Calculated properties

Zr8CoNi3 [P422] / PET-OMat-S (machine-learned potential) / volume per atom: 18.4 Å³ per atom
Pb4O2SBr2 [C2/m] / GW (G0W0@HSE06) / calculated energy gap: 2.86 eV
K7TaO6 [R3] / r2SCAN meta-GGA / calculated energy gap: 2.53 eV
YZr2 [R-3m] / optB86b-vdW / ΔHf: 0.10 eV per atom
Ag2MgHgF6 [R-3] / QSGW / calculated smallest direct gap: 5.627 eV
L12 NbRu3, -2.4% biaxial strain parallel to (111) / optB88-vdW / lowest optical-branch frequency at the BZ center (negative for an imaginary mode): 129.8 cm^-1
AgMg2GaS4 [I-42m] / r2SCAN meta-GGA / hole conductivity effective mass (directional harmonic mean): 1.988 m_e
TaMn4Ru [F-43m], +1% biaxial strain parallel to (111) / HISS (remark: doubtful: the cell isn't fully relaxed) / calculated energy gap: 0.00 eV